First-principles data

Formula & Symmetry & Case & Theory & Third-order anharmonic force in classically sampled thermal configurations as a percent of the harmonic force & Γ$_{4ph}$ as a percentage of Γ$_{total}$ for heat-carrying phonons & Percentage of lattice thermal conductivity from wave-like tunnelling \\
\hline
MoLaO$_{4}$ & C2/c & calculated at 600 K & r²SCAN+U & 21 & 15 & 31 \\
perovskite lanthanum lutetium oxide & - & calculated at 300 K & DFT-r2SCAN & 15 & 19 & 16 \\
SnHfNi$_{2}$O$_{6}$ & R3 & calculated at 300 K & r²SCAN+U & 16 & 3 & 2 \\
TiNa$_{2}$OS$_{2}$ & P2$_{1}$/c & calculated at 300 K & DFT-r2SCAN & 18 & 18 & 13 \\